First-principles data

tetragonal TlLaIn4I8 (I-4) was studied in r2SCAN+rVV10, where its formation energy from the elements equals -0.88 eV/atom.
orthorhombic CdI (Pnnm) was studied in r2SCAN+rVV10, where its formation energy from the elements equals -0.47 eV/atom.